Relaxed structures from a DFT study of these cases:
- bulk wurtzite Al0.75Y0.25N; ordered alloy with zigzag chains of the rarer cation, stress-free
- bulk rock-salt HfN; stress-free
- a shorted capacitor of wurtzite Al0.75Y0.25N (0001) between Hf-ended HfN(111) electrodes; 8 cation planes thick, ordered alloy with zigzag chains of the rarer cation, rock-salt HfN strained to fit the film, abrupt single-domain model

They can include metastable forms, forms that only their symmetry keeps from distorting, and reference structures, such as a clean host or a free molecule. Many lattices were held, and may come from another functional. Learned potentials proposed many of the starting structures, and made any amorphous part.

A periodic stack of film and electrode (24 Al, 16 Hf, 44 N and 8 Y atoms), relaxed in r2SCAN+rVV10 with its third lattice vector free:
92
Lattice="6.4984 0 0 -3.4412 5.7344 0 0.1894 -3.7809 30.7997" pbc="T T T"
Y 2.936 5.656 0.004
N 3.479 -0.091 1.737
N 1.553 3.116 1.761
N -1.71 2.885 1.867
N -0.043 -0.02 2.318
Al -0.071 3.867 2.403
Al 4.852 0.985 2.506
Al 3.147 3.828 2.519
Y 1.823 1.091 2.607
N 4.547 1.063 4.343
N 3.072 3.533 4.355
N -0.157 3.817 4.383
N 1.64 0.994 4.891
Al -1.798 2.83 5.002
Y -0.223 -0.119 5.07
Al 3.214 -0.042 5.107
Al 1.467 2.871 5.106
N 3.481 -0.131 6.934
N 1.515 3.143 6.934
N -1.729 2.867 6.957
N -0.098 -0.052 7.395
Y 1.756 1.061 7.625
Al -0.099 3.847 7.593
Al 4.833 0.974 7.655
Al 3.127 3.816 7.652
N 4.573 1.071 9.491
N 3.092 3.538 9.489
N -0.159 3.809 9.537
N 1.651 0.994 9.942
Al -1.79 2.831 10.146
Y -0.197 -0.114 10.174
Al 3.213 -0.024 10.22
Al 1.487 2.852 10.22
N 3.451 -0.126 12.066
N -1.728 2.865 12.088
N 1.512 3.107 12.066
N -0.112 -0.066 12.467
Al -0.105 3.838 12.693
Y 1.717 1.032 12.793
Al 4.836 0.965 12.767
Al 3.125 3.816 12.768
N 4.597 1.076 14.603
N 3.11 3.551 14.604
N -0.145 3.812 14.649
N 1.601 0.959 15.156
Al 3.233 -0.028 15.301
Al -1.77 2.838 15.275
Al 1.497 2.864 15.304
Y -0.303 -0.181 15.509
N 3.647 -0.067 17.111
N 1.657 3.243 17.116
N -1.63 2.921 17.253
Y 1.85 1.106 17.705
N -0.011 -0.008 17.846
Al 3.477 -1.814 17.856
Al 0.166 -1.891 18.029
Al -1.59 1.034 18.029
Hf 0.067 0.04 20.254
Hf -1.632 2.919 20.347
Hf 3.348 0.024 20.456
Hf 1.598 2.94 20.455
N 0.158 -1.871 21.696
N 3.36 -1.886 21.683
N -1.573 1.021 21.696
N 1.66 0.995 21.682
Hf 1.736 -0.9 22.871
Hf 4.99 -0.905 22.868
Hf 0.025 1.956 22.871
Hf 3.275 1.964 22.867
N 1.805 -2.811 24.203
N 5.058 -2.807 24.2
N 0.083 0.045 24.185
N 3.337 0.046 24.196
Hf 0.144 -1.856 25.543
Hf -1.573 1.004 25.519
Hf 1.673 1.005 25.516
Hf 3.389 -1.862 25.572
N 0.026 1.963 26.649
N 3.285 1.976 26.64
N 1.739 -0.899 26.692
N 5.003 -0.893 26.733
Hf 5.058 -2.872 28.027
Hf 3.312 0.105 28.019
Hf 1.793 -2.862 28.091
Hf 0.11 0.11 28.091
N 4.876 -2.669 30.085
N 3.355 -0.188 30.071
N 0.058 0.019 30.174
N 1.882 -2.753 30.255
Al 3.438 -3.762 30.65
Al 1.728 -0.926 30.691
Al 4.946 -0.926 30.735
